formula, symmetry, system, functional, remark, result
TlCd2Pd5, I4/mmm, F_i, r²SCAN, -, single-atom fluorine binding energy in the host 0.62 eV; ΔV_rel(F_i) 18.4 Å^3; change in the cell's net magnetic moment due to a single fluorine interstitial 0.00 μB
Ga2Mg3Ba, C2/m, F_i, MS2, -, single-atom fluorine binding energy in the host 4.58 eV; ΔV_rel(F_i) 7.8 Å^3; change in the cell's net magnetic moment due to a single fluorine interstitial 0.00 μB
Ti3Nb2B6, Cmmm, interstitial F, r²SCAN, -, single-atom fluorine binding energy in the host 0.47 eV; ΔV_rel(F_i) 9.7 Å^3; change in the cell's net magnetic moment due to a single fluorine interstitial 0.00 μB
MoHf2C3, P-3m1, F_i, r²SCAN, with the framework broken, single-atom fluorine binding energy in the host 1.38 eV
HfYN2, R-3m, F_i, r²SCAN, -, single-atom fluorine binding energy in the host 1.85 eV; ΔV_rel(F_i) 11.3 Å^3; change in the cell's net magnetic moment due to a single fluorine interstitial 0.00 μB
YSi3, I4/mmm, interstitial F, r²SCAN, with the framework broken, single-atom fluorine binding energy in the host 2.37 eV
L12 Al3Hf, -, F_i, r²SCAN, -, single-atom fluorine binding energy in the host 1.88 eV; ΔV_rel(F_i) 11.9 Å^3; change in the cell's net magnetic moment due to a single fluorine interstitial 0.00 μB
Ga2Ta3N, P4132, F_i, GGA-PBEsol, -, single-atom fluorine binding energy in the host 0.24 eV; ΔV_rel(F_i) 11.0 Å^3; change in the cell's net magnetic moment due to a single fluorine interstitial 0.00 μB
ZrHf2N2, R-3m, F_i, r²SCAN, -, single-atom fluorine binding energy in the host 3.49 eV; ΔV_rel(F_i) 7.1 Å^3; change in the cell's net magnetic moment due to a single fluorine interstitial 0.00 μB
Zr2MgN3, Pnma, F_i, r²SCAN, -, single-atom fluorine binding energy in the host 0.94 eV; ΔV_rel(F_i) 11.2 Å^3; change in the cell's net magnetic moment due to a single fluorine interstitial 0.00 μB
ZnY4Si3, Pmm2, F_i, r²SCAN, -, single-atom fluorine binding energy in the host 4.92 eV; ΔV_rel(F_i) 5.8 Å^3; change in the cell's net magnetic moment due to a single fluorine interstitial -0.12 μB
Ni3Si4, R-3m, F_i, r²SCAN, with the framework broken, single-atom fluorine binding energy in the host 1.86 eV
Ti3GaN2, P63/mmc, F_i, r²SCAN, -, single-atom fluorine binding energy in the host 2.07 eV; ΔV_rel(F_i) 6.5 Å^3; change in the cell's net magnetic moment due to a single fluorine interstitial 0.00 μB
Pd13Mo3, Amm2, F_i, r²SCAN, -, single-atom fluorine binding energy in the host 0.27 eV; ΔV_rel(F_i) 15.8 Å^3; change in the cell's net magnetic moment due to a single fluorine interstitial 0.00 μB
ZnHg3Se4, I-42m, F_i, r²SCAN, -, single-atom fluorine binding energy in the host 1.53 eV; ΔV_rel(F_i) 2.2 Å^3; change in the cell's net magnetic moment due to a single fluorine interstitial 0.00 μB
Y2(CN2)3, C2/m, interstitial F, r²SCAN, may include the filling of a band, single-atom fluorine binding energy in the host 2.18 eV
MoW7, Im-3m, F_i, r²SCAN, -, single-atom fluorine binding energy in the host -2.51 eV; ΔV_rel(F_i) 11.2 Å^3; change in the cell's net magnetic moment due to a single fluorine interstitial 0.00 μB
Zn7Mo, Fm-3m, F_i, revTPSS, with one Zn atom pushed out of its site, single-atom fluorine binding energy in the host 1.14 eV; ΔV_rel(F_i) 14.2 Å^3
Ta2GaC MAX phase, P63/mmc, interstitial F, r²SCAN, -, single-atom fluorine binding energy in the host 2.20 eV; ΔV_rel(F_i) 7.6 Å^3; change in the cell's net magnetic moment due to a single fluorine interstitial 0.00 μB
LaNi4Si, Cmmm, interstitial F, r²SCAN, -, single-atom fluorine binding energy in the host 2.49 eV; ΔV_rel(F_i) 8.7 Å^3; change in the cell's net magnetic moment due to a single fluorine interstitial 0.00 μB
ZrHf3N2, C2/m, F_i, r²SCAN, -, single-atom fluorine binding energy in the host 3.71 eV; ΔV_rel(F_i) 6.7 Å^3; change in the cell's net magnetic moment due to a single fluorine interstitial 0.00 μB
Hf8C2O, C2/m, interstitial F, r²SCAN, -, single-atom fluorine binding energy in the host 3.91 eV; ΔV_rel(F_i) 4.2 Å^3; change in the cell's net magnetic moment due to a single fluorine interstitial 0.00 μB
Zn3CdSe4, P-43m, F_i, r²SCAN, may include the filling of a band, single-atom fluorine binding energy in the host 1.45 eV
GeAsTe2, P4/mmm, interstitial F, r²SCAN+rVV10, "for that concentration alone, with the framework broken", single-atom fluorine binding energy in the host 2.68 eV